Simulation summary

r2SCAN+rVV10 predicts that Ti₂CN₄ (P3) has a crystallographic density Dx of 3.15 g cm⁻³, an E_hull (compound itself excluded from the hull) of 132 meV atom⁻¹, a cohesive energy of 6.31 eV/atom and a density of states at the Fermi level of 0.19 per eV per atom.